Computed values

decomposition of SiHCl3* to SiCl3* + H* over Co/Si-terminated CoSi(100) in the presence of coadsorbed PF3 (4.3 nm⁻²), 1.17 nm² cell | rev-vdW-DF2 (remark: this method missed its lab check on clean surfaces' barriers; an adsorbed state may be short-lived) | activation energy from the adsorbed reactant 0.17 eV
cleavage of the Si–H bond in SiH(SiH3)F-H (Si cluster model) by aqueous HF2⁻, 3 further explicit waters, etchant at 1 mol/L, associative path | ωB97M-V/SMD//B3LYP-D4 (remark: this method missed its lab check) | largest free energy barrier at 25 °C measured from the reactants or any preceding minimum 52.1 kJ mol⁻¹ | decadic logarithm of the Eyring–Polanyi rate per bond in s⁻¹ at 25 °C with etchant at 1 mol dm⁻³ 3.7 | per-bond log_10(k_TST/L mol⁻¹ s⁻¹) at 25 °C in the dilute limit 3.7
wurtzite aluminium nitride in P63mc, Sc_Al–S_N center, charge 0, spin 1/2, about Cs symmetry, nucleus: Al with 4 N at 1.85 to 1.95 Å, 2.81 Å from the atom with the most spin | DD-PBE0 on HSE06 geometries | ²⁷Al quadrupolar coupling constant 3.44 MHz | Voronoi spin population of the atom 0.016 electrons
TiSi2 in Fddd, free-standing 0.43 nm diameter [001] nanowire, with a the shortest axis and c the longest, 9 atoms per repeat, as Ti3Si6 | PBEsol on rescaled r2SCAN geometries (remark: partly reconstructed from the ideal cut) | maximum magnetic moment per atomic site 0.62 μB | lowest signed atom-resolved magnetic moment (positive along the largest moment) -0.01 μB | sum of local magnetic moments per 9-atom cell 1.19 μB